NH$_{3}$-assisted hydrolysis of the Si–N bond in the SiCN cluster model Si(CH$_{3}$)(NH$_{2}$)$_{2}$-NHSiH$_{3}$ in aqueous solution, 3 further explicit waters, etchant at 1 mol/L, associative path by r2SCAN-D4/SMD//B3LYP-D4 (remark: this method missed its lab check; in ωB97M-V/SMD it lies below a neighboring minimum, so is no barrier from that side) → G$_{rel}$ of the Si–O bond-forming, H-transfer transition state TS1 (25 °C, zero at separated reactants) 61.6 kJ mol⁻¹, Gibbs free energy of the second transition state (H transfer) relative to the separated reactants at 25 °C 58.7 kJ mol⁻¹, Gibbs free energy of TS3 (H transfer) relative to the separated reactants at 25 °C 28.8 kJ mol⁻¹, ΔG‡ of TS4 (H transfer) measured from the separated reactants at 25 °C 23.6 kJ mol⁻¹, Gibbs energy at 25 °C of the fifth transition state, in which the silicon–nitrogen bond breaks, measured from the separate reactants 17.2 kJ mol⁻¹
breaking of the Si-Ge bond in a cluster model of SiGe, SiH(GeH$_{3}$)F-GeH$_{3}$, on reaction with HF in the aqueous phase, 3 further explicit waters, etchant at 1 mol/L, associative path by LC-ωPBE-D3(BJ)/SMD//B3LYP-D4 (remark: this method missed its lab check; in ωB97M-V/SMD it lies below a neighboring minimum, so is no barrier from that side) → G$_{rel}$ of the Si–F bond-forming, H-transfer transition state TS1 (25 °C, zero at separated reactants) 27.7 kJ mol⁻¹, Gibbs free energy of TS3 (H transfer) relative to the separated reactants at 25 °C 66.9 kJ mol⁻¹
aqueous cleavage of the Si-O bond of Si(C(CH3)3)(OH)2-OSiH3 (a cluster model of a low-k film or a silane's monolayer) by water, 3 further explicit waters, in pure water, associative path by LC-ωPBE-D3(BJ)/SMD//B3LYP-D4 (remark: this method missed its lab check; in ωB97M-V/SMD it lies below a neighboring minimum, so is no barrier from that side) → free energy of TS1 with respect to the isolated reactants at 25 °C (Si–O formation with 2 H transfers) 115.1 kJ mol⁻¹, Gibbs energy of the Si–O cleavage/H-transfer transition state TS2 at 25 °C relative to the reactants at infinite separation 113.7 kJ mol⁻¹
the aqueous cleavage of the Si-O bond of SiF3-OSi(NH2)3 (a cluster model of silicon oxynitride) by H3PO4, 3 further explicit waters, etchant at 1 mol/L, associative path by LC-ωPBE-D3(BJ)/SMD//B3LYP-D4 (remark: this method missed its lab check; no saddle was found, so a constrained structure stands in for it) → ΔG‡(TS1) vs. separated reactants (Si–O formation, 25 °C) 0.5 kJ mol⁻¹
Si–O bond cleavage in SiF$_{3}$-OSiH$_{3}$ (a cluster model of SiO$_{2}$) by HF$_{2}$⁻ in aqueous solution, 1 further explicit water, etchant at 1 mol/L, associative path by ωB97M-V/SMD//B3LYP-D4 (remark: this method missed its lab check; no saddle was found, so a constrained structure stands in for it; with so few waters the separated reactants lie too high, so the etchant seems too reactive) → G$_{rel}$ of the Si–F bond-forming, H-transfer transition state TS1 (25 °C, zero at separated reactants) 27.3 kJ mol⁻¹
the aqueous cleavage of the Ge-N bond of GeF3-NH2 (a cluster model of the oxidised surface of a nitride of Ge) by HF, 3 further explicit waters, etchant at 1 mol/L, associative path by DLPNO-CCSD(T)/CBS//B3LYP-D4 plus ωB97M-V/SMD solvation (remark: this method missed its lab check; no saddle was found, so a constrained structure stands in for it) → free energy of TS1 with respect to the isolated reactants at 25 °C (Ge–F formation with 2 H transfers) 33.5 kJ mol⁻¹
cleavage of the Si-N bond in Si(NHSiH$_{3}$)$_{2}$(OH)-NHSiH$_{3}$ (Si3N4 cluster model) by aqueous F⁻ in the presence of NH$_{4}$⁺, 3 further explicit waters, etchant at 1 mol/L, its parts already together, associative path by LC-ωPBE-D3(BJ)/SMD//B3LYP-D4 (remark: this method missed its lab check) → ΔG‡(TS1) vs. separated reactants (Si–F formation, 25 °C) 50.1 kJ mol⁻¹, G(first intermediate, adduct) − G(separated reactants) at 25 °C 35.4 kJ mol⁻¹, Gibbs free energy of the second transition state (H transfer) relative to the separated reactants at 25 °C 48.7 kJ mol⁻¹, relative free energy at 25 °C of the adduct formed as the second intermediate, with the sum of the isolated reactants set to zero 30.2 kJ mol⁻¹, ΔG(TS3, Si–N cleavage) vs. separated reactants at 25 °C 36.6 kJ mol⁻¹
solution-phase hydrolysis, assisted by acetic acid, of the Si-N bond of Si(NH$_{2}$)$_{3}$-N(SiH$_{3}$)$_{2}$ as a cluster model of silicon nitride, 3 further explicit waters, etchant at 1 mol/L, associative path by PBE0-D3(BJ)/SMD//B3LYP-D4 (remark: this method missed its lab check; no saddle was found, so a constrained structure stands in for it) → ΔG‡(TS1) vs. separated reactants (Si–O formation, 25 °C) 20.0 kJ mol⁻¹